Simulation summary

With CCSD(T)//ωB97X-D3(BJ), we obtain for the gas-phase dissociative ionization e⁻ + IrCl3(NH2) → IrCl3 + NH2⁺ + 2 e⁻ (remark: not checked against measurements) a thermodynamic threshold energy at 0 K of 13.78 eV.
With B2GP-PLYP-D3(BJ)//ωB97X-D3(BJ), we obtain for the gas-phase ion-pair formation e⁻ + InMe(NHtBu) → InMe⁻ + NHtBu⁺ (rearranged) + e⁻ (remark: not checked against measurements) a thermodynamic threshold energy at 0 K of 6.20 eV.
With r2SCAN-D4//ωB97X-D3(BJ), we obtain for the gas-phase dissociative electron attachment e⁻ + SnMeI2 → SnMeI⁻ + I (remark: not checked against measurements) a thermodynamic threshold energy at 0 K of 0.14 eV.
Calculations on the gas-phase dissociative electron attachment e⁻ + HfCl3(acac) → HfCl2(acac) + Cl⁻ (acac: acetylacetonato) with PBE0-D3(BJ)//ωB97X-D3(BJ) (remark: not checked against measurements) yield a thermodynamic threshold energy at 0 K of 0.69 eV.
With r2SCAN-D4//ωB97X-D3(BJ), we obtain for the gas-phase ion-pair formation e⁻ + Pd(allyl) → Pd⁺ + allyl⁻ + e⁻ (remark: not checked against measurements) a thermodynamic threshold energy at 0 K of 9.96 eV.
With ωB97M-V//ωB97X-D3(BJ), we obtain for gas-phase dissociative attachment (e + CoCl₂(NH₃) → NH₃ + CoCl₂⁻) (remark: not checked against measurements) a thermodynamic threshold energy at 0 K of -1.46 eV.
Calculations on SiClI⁺ formation from gas-phase SiClBrI (e⁻ + SiClBrI → SiClI⁺ + Br + 2e⁻) with r2SCAN-D4//ωB97X-D3(BJ) (remark: not checked against measurements) yield a thermodynamic threshold energy at 0 K of 11.37 eV.
With B2GP-PLYP-D3(BJ)//ωB97X-D3(BJ), we obtain for BiO⁺ formation from gas-phase BiOCl (e⁻ + BiOCl → BiO⁺ + Cl + 2e⁻) (remark: not checked against measurements) a thermodynamic threshold energy at 0 K of 10.86 eV.
Calculations on the gas-phase dissociative ionization e⁻ + Ta(OH)3 → Ta(OH)2⁺ + OH + 2 e⁻ with r2SCAN-D4//ωB97X-D3(BJ) (remark: not checked against measurements; a ground state's spin is unsure) yield a thermodynamic threshold energy at 0 K of 12.02 eV.
With CCSD(T)//ωB97X-D3(BJ), we obtain for the gas-phase ion-pair formation e⁻ + PMe2(iPr) → PMe2⁻ + iPr⁺ + e⁻ (remark: not checked against measurements) a thermodynamic threshold energy at 0 K of 9.74 eV.
With r2SCAN-D4//ωB97X-D3(BJ), we obtain for the gas-phase dissociative electron attachment e⁻ + TeO(OH) → TeO + OH⁻ (remark: not checked against measurements) a thermodynamic threshold energy at 0 K of 1.06 eV.
Calculations on the gas-phase dissociative electron attachment e⁻ + C2H5Cl → C2H5⁻ + Cl (parent molecule: chloroethane) with PBE0-D3(BJ)//ωB97X-D3(BJ) (remark: not checked against measurements) yield a thermodynamic threshold energy at 0 K of 3.93 eV.
Calculations on the electron-induced heterolytic cleavage CrO(OH) → Cr(OH)⁺ + O⁻ in the gas phase with ωB97M-V//ωB97X-D3(BJ) (remark: not checked against measurements; unsure, as CCSD(T) disagrees) yield a thermodynamic threshold energy at 0 K of 11.11 eV.
With r2SCAN-D4//ωB97X-D3(BJ), we obtain for the gas-phase dissociative ionization e⁻ + MnCp(NH2) → MnCp + NH2⁺ + 2 e⁻ (remark: not checked against measurements) a thermodynamic threshold energy at 0 K of 14.17 eV.
Calculations on NCO⁻ formation from Sc(NCO)₃ by gas-phase DEA with loss of neutral Sc(NCO)₂ with B2GP-PLYP-D3(BJ)//ωB97X-D3(BJ) (remark: not checked against measurements) yield a thermodynamic threshold energy at 0 K of 1.83 eV.
Calculations on the gas-phase dissociative ionization e⁻ + TaCl4(NH2) → TaCl3(NH2) + Cl⁺ + 2 e⁻ with ωB97M-V//ωB97X-D3(BJ) (remark: not checked against measurements) yield a thermodynamic threshold energy at 0 K of 16.82 eV.